First-principles data

crystal & symmetry & theory & convex hull distance ΔE$_{hull}$ [meV per atom] & E$_{coh}$ per atom [eV/atom] & density [g/cm³] \\
\hline
fluoroperoxyl (O$_2$F) & Cm & r²SCAN+rVV10 & 4 & 2.29 & 2.16 \\